[LAK on r2SCAN geometries] non-crystalline In–Ga–Zn oxide with [In]:[Ga]:[Zn] = 10:1:1, In atom (bonded to 6 O at 2.10 to 2.27 Å), defect-free, melt-quenched sample 4 (remark: such values missed their lab check, which had only other elements; a learned potential made the glass): quadrupole coupling constant C_Q of ¹¹⁵In = 139 MHz
[HSE06 on r2SCAN geometries] reduced-density amorphous InGaZnO4 (ρ = 4.75 g cm⁻³), In atom (bonded to 6 O at 2.10 to 2.65 Å), defect-free, melt-quenched sample 2 (remark: such values missed their lab check, which had only other elements; a learned potential made the glass): quadrupole coupling constant C_Q of ¹¹⁵In = 317 MHz
[r2SCAN with semicore states] a-InGaO (In:Ga = 3:1), In atom (bonded to 5 O at 2.09 to 2.24 Å), defect-free, melt-quenched sample 2 (remark: such values missed their lab check, which had only other elements; a learned potential made the glass): quadrupole coupling constant C_Q of ¹¹⁵In = 287 MHz
[r²SCAN] amorphous In2O3, In atom (bonded to 6 O; 3.46 Å from the defect) at interstitial H (charge +1; as a hydroxyl; nearest metals In at 2.7 Å, In at 2.8 Å, In at 3.1 Å, In at 3.2 Å and In at 3.2 Å) (remark: such values missed their lab check, which had only other elements; a learned potential made the glass; includes a lasting rearrangement of the glass): quadrupole coupling constant C_Q of ¹¹⁵In = -262 MHz, EFG tensor asymmetry = 0.55